InGaZnO4 in a low-density amorphous state at 4.75 g/cm³, Ga atom (bonded to 5 O; to 4 O without the defect; 3.69 Å from the defect) at an O vacancy holding one H (charge -1; as H on metal; the missing O was bonded to 2 In and 1 Ga; nearest metals Ga at 1.9 Å, In at 2.0 Å, In at 2.2 Å, Zn at 3.3 Å and Zn at 3.4 Å) by LAK on r2SCAN geometries (remark: such values missed their lab check; a learned potential made the glass; the structure isn't a minimum in HSE06; metals trap two of the electrons, and in HSE06 such forms are almost never as stable as charge +1) => ⁷¹Ga quadrupole coupling constant (C_Q) 9.1 MHz